Q: What does r²SCAN give for a Br_Se center (site 1 of 7) in a sheet of ordered In₀.₂₅Ga₀.₇₅Se₀.₈₇₅S₀.₁₂₅ (1/14 substitution) (remark: doubtful)?
A: The workfunction is 3.85 eV.

Task: estimate the PBEsol result for the (001) NbPt₂Pd₆ surface (space group C2/m, No. 12) (film thickness 17.7 Å).
Answer: workfunction 5.07 eV

Q: What does r²SCAN give for Ca₃PdAl₃Ge₂ (space group P31m, No. 157)?
A: The unit cell dimension a is 6.948 angstrom and the c lattice constant is 4.389 angstrom.

Q: What does r²SCAN give for V₄WSn (space group Cmmm, No. 65)?
A: The average DOS within approximately ±0.4 eV of the Fermi level is 0.852 states/eV per atom and the V₅Sn–W₅Sn mixing energy (Cmmm endmembers as reference) is 63.76 meV atom⁻¹.